Simulation summary

Formula, Symmetry, System, Theory, Result
Co₄Fe₃Ge, P4/mmm, (112) surface, r2SCAN meta-GGA, adsorption energy of O by r2SCAN -0.888 eV
MoTiN₂, Pmmn, (001) surface, r2SCAN meta-GGA, adsorption energy of O by r2SCAN -1.36 eV; adsorption energy of N by r2SCAN -0.92 eV; adsorption energy of N less that of O by r2SCAN 0.444 eV
Hf2CoGe2, C2/m, (20-1) surface, r2SCAN meta-GGA, adsorption energy of O by r2SCAN -1.756 eV
Co₉Ge₄B₂, I4̄2m, (110) surface, r2SCAN meta-GGA, adsorption energy of O by r2SCAN -0.24 eV
FeCo6Ga3, P21/m, (10-2) surface, r2SCAN meta-GGA, adsorption energy of O by r2SCAN -0.23 eV; adsorption energy of N by r2SCAN -0.40 eV; adsorption energy of N less that of O by r2SCAN -0.173 eV
Ta₂Hf₂C₃, R3̄m, "(0001) surface, slab: large", r2SCAN meta-GGA, adsorption energy of O by r2SCAN -2.45 eV
NiPd2Te2, Ibam, "(010) surface, slab: large", r2SCAN meta-GGA, adsorption energy of O by r2SCAN 2.48 eV; adsorption energy of CO by r2SCAN -0.25 eV; adsorption energy of O less that of CO by r2SCAN 2.731 eV
In₃Rh₄Nb, Im3̄m, "(110) surface, slab: large", r2SCAN meta-GGA, adsorption energy of O by r2SCAN -1.20 eV; adsorption energy of CO by r2SCAN -1.61 eV; adsorption energy of O less that of CO by r2SCAN 0.404 eV
Pd₅Se₄, P2₁/c, (102̄) surface, r2SCAN meta-GGA, adsorption energy of O by r2SCAN 1.66 eV; adsorption energy of OH by r2SCAN 0.79 eV; adsorption energy of O less that of OH by r2SCAN 0.86 eV
Pd3Te2, Cmcm, (110) surface, r2SCAN meta-GGA, adsorption energy of O by r2SCAN 2.25 eV; adsorption energy of CO by r2SCAN -0.94 eV; adsorption energy of O less that of CO by r2SCAN 3.183 eV
ordered Hf₀.₈Zr₀.₂N, I4/m, -, r2SCAN meta-GGA, adsorption energy of O by r2SCAN -1.643 eV
Cu₂SrSb₂, P4/nmm, "(100) surface, slab: large", r2SCAN meta-GGA, adsorption energy of O by r2SCAN -0.38 eV
Pt₃Sb₂, Ibam, (010) surface, r2SCAN meta-GGA, adsorption energy of O by r2SCAN 1.76 eV; adsorption energy of OH by r2SCAN 0.27 eV; adsorption energy of O less that of OH by r2SCAN 1.48 eV
MoTaB₂, Amm2, "(111) surface, slab: large", r2SCAN meta-GGA, adsorption energy of O by r2SCAN -1.38 eV
bct Fe₃B, -, (110) surface, r2SCAN meta-GGA, adsorption energy of O by r2SCAN -0.96 eV; adsorption energy of N by r2SCAN -1.01 eV; adsorption energy of N less that of O by r2SCAN -0.049 eV
GaFe₅, Cmmm, (010) surface, r2SCAN meta-GGA, adsorption energy of O by r2SCAN -1.108 eV
Mo2Ni, I4/mmm, (103) surface, r2SCAN meta-GGA, adsorption energy of O by r2SCAN -1.92 eV; adsorption energy of C by r2SCAN 1.41 eV; adsorption energy of C less that of O by r2SCAN 3.34 eV
AlCo₆Fe₅, Immm, (001) surface, r2SCAN meta-GGA, adsorption energy of O by r2SCAN -0.848 eV
Fe4Co5, I4/mmm, (110) surface, r2SCAN meta-GGA, adsorption energy of O by r2SCAN -0.863 eV
Pt₂BiTe₃, P3̄m1, "(0001) surface, slab: large", r2SCAN meta-GGA, adsorption energy of O by r2SCAN 1.603 eV; adsorption energy of OOH by r2SCAN 3.84 eV; adsorption energy of O less that of OOH by r2SCAN -2.24 eV
Pd7Se4, P21212, (001) surface, r2SCAN meta-GGA, adsorption energy of O by r2SCAN 2.15 eV; adsorption energy of OH by r2SCAN 0.65 eV; adsorption energy of O less that of OH by r2SCAN 1.50 eV
Ag7Al3, C2/m, -, r2SCAN meta-GGA, adsorption energy of O by r2SCAN -1.268 eV; adsorption energy of OOH by r2SCAN 2.81 eV; adsorption energy of O less that of OOH by r2SCAN -4.08 eV
Fe3Co3Si2, R3m, (01-18) surface, r2SCAN meta-GGA, adsorption energy of O by r2SCAN -0.813 eV
NiMn₂, Pnma, (210) surface, r2SCAN meta-GGA, adsorption energy of O by r2SCAN -1.447 eV